Calculated properties

Q: What does MVS give for a (110)-oriented ordered Ga0.5Al0.5Sb surface [Pca2_1, no. 29] (10.6 Å thin film)?
A: The E_vac − E_VBM is 4.66 eV.

Task: estimate the vdW-DF3-opt2 result for a (010)-oriented AlSc5N6 surface [Cmmm, no. 65] (19.8 Å thin film).
Answer: E_vac − E_VBM 3.66 eV